1. FeMg4S5 (space group R-3m): r2SCAN V/N 17.3 A^3/atom
2. NpWO6 (space group I4/m): r2SCAN+U V/N 15.1 A^3/atom
3. Nd3HgHf3SbO14 (space group P3121): r2SCAN V/N 13.6 A^3/atom
4. NbSe2I2 (space group C2/m): r2SCAN+D4 V/N 30.9 A^3/atom